Computed values

According to HSE06, monoclinic ordered In$_{0.5}$Ga$_{0.5}$As$_{0.25}$P$_{0.5}$Sb$_{0.25}$ [P2] (biaxial ε$_∥$ = -2%, (100) plane) has a calculated energy band gap of 0.71 eV.
According to HSE12+SOC, TiNi2B2 [I4/mmm] has a DOS within ~0.2 eV of E$_F$ of 0.342 states/eV per atom.
According to HSE06, trigonal HfV$_2$Rh$_9$ [P$\bar{3}$m1] has a mean atomic volume of 13.8 Å3/atom.
According to HSE06, Ga2AlPAs2 [Cm] has a calculated energy band gap of 2.09 eV.
According to AM05, hexagonal YAuSi [P6$_3$mc] has a calculated energy band gap of 0.00 eV.
According to r2SCAN, trigonal InGa$_5$P$_3$Sb$_3$ [P3m1] (fixed InGa$_5$P$_3$As$_3$ cell) has an average nearest-neighbor distance of 2.393 Å and a ⟨d$_{NN}$⟩ (Sb site, 4-fold coordination) of 2.536 Å.
At the HSE06 level, rhombohedral Sc$_4$Ga$_3$N$_7$ [R$\bar{3}$m] shows a CBM effective mass of 0.36 m_0.
According to vdW-DF-cx, orthorhombic ordered Sr$_{0.5}$Ca$_{0.5}$NiAgSi$_2$ [C222] has a formation energy from the elements of -0.41 eV atom⁻¹.